{"formula": "Sc₂AgZn", "sg": "Cmcm", "xc": "r2SCAN meta-GGA", "remark": "metallic, and in good metals electrons carry most of the heat", "electronic thermal conductivity by Wiedemann Franz at 300 K [W/(m K)]": 22, "bulk over shear modulus": 2.30, "longitudinal sound speed [km/s]": 4.86, "transverse sound speed [km/s]": 2.55, "mean sound speed [km/s]": 2.85, "Debye temperature [K]": 317, "minimum lattice thermal conductivity [W/(m K)]": 0.77}